Formula	Symmetry	Functional	Result	observed
1T-PtS2	-	the RPA on formation and cohesion (on r2SCAN's orbitals)	formation energy by the RPA -0.36 eV per atom; cohesive energy by the RPA 4.05 eV per atom	formation enthalpy -26 kcal/mol (298 K), cohesive energy 4.25 eV per atom (heats of formation)
MoCoSi	Pnma	r²SCAN	formation energy -0.4 eV/atom	-